Simulation summary

IrAgBr4 (C2/m, no. 12), Ir-193 Mossbauer data by r²SCAN+rVV10 => iridium isomer shift referenced to metallic iridium -1.72 mm/s
Cu2P3O9 (C2/m) by r²SCAN+U => density of electronic states at εF 0.29 per eV per atom
Ir2ZnGa2 (P4/mbm) by r2SCAN => CIELAB lightness L* 78, redness (a*) -1, color parameter b* 5, C* value in CIELAB color space 5
SnY3C (Pm-3m, no. 221) by r2SCAN => calculated VBM–CBM gap 0.00 eV
Zr2La2O5Te2 (I4/mmm, no. 139) by r²SCAN+rVV10 => hole eff. mass (ab plane) 0.38 m_e
AmGd6O12 (R-3, no. 148) by r2SCAN => formation energy per atom -3.46 eV/atom
SrAuScTe3 (Pnma) by r²SCAN+rVV10 => minimum gold–tellurium bond distance d_min 2.66 Å, minimum scandium–tellurium bond distance d_min 2.97 Å, minimum strontium–tellurium bond distance d_min 3.39 Å
ZnLaGe2 (P21/m, no. 11) by r2SCAN => minimum zinc–germanium bond distance d_min 2.44 Å, minimum lanthanum–germanium bond distance d_min 3.17 Å